1. gas-phase dissociation MoOCl(NEt2) → MoOCl + NEt2: r²SCAN-D4//ωB97X-D3(BJ) (remark: not checked against measurements; a ground state's spin is unsure) bond dissociation energy at 0 K 3.27 eV
2. gas-phase dissociation PH2(NEtMe) → PH2 + NEtMe: PBE0-D3(BJ)//ωB97X-D3(BJ) (remark: not checked against measurements) bond dissociation energy at 0 K 2.64 eV
3. gas-phase MgI(NH₂) fragmenting into Mg(NH₂) and atomic iodine: ωB97M-V//ωB97X-D3(BJ) (remark: not checked against measurements) bond dissociation energy at 0 K 3.53 eV
4. the gas-phase dissociation Sn(iPr) → Sn + iPr: B2GP-PLYP-D3(BJ)//ωB97X-D3(BJ) (remark: not checked against measurements; an atom's spin-orbit lowering may be too small) bond dissociation energy at 0 K 1.88 eV
5. gas-phase MoCl₃Br fragmenting into MoCl₂Br and atomic chlorine: B2GP-PLYP-D3(BJ)//ωB97X-D3(BJ) (remark: not checked against measurements) bond dissociation energy at 0 K 3.52 eV
6. gas-phase dissociation GaMe(iPr) → GaMe + iPr: r²SCAN-D4//ωB97X-D3(BJ) (remark: not checked against measurements) bond dissociation energy at 0 K 1.01 eV
7. gas-phase dissociation BHMeCl → BMeCl + H: CCSD(T)//ωB97X-D3(BJ) (remark: not checked against measurements) bond dissociation energy at 0 K 4.43 eV
8. gas-phase SiCl₃(OAc) fragmenting into SiCl₂(OAc) and atomic chlorine: PBE0-D3(BJ)//ωB97X-D3(BJ) (remark: not checked against measurements) bond dissociation energy at 0 K 4.63 eV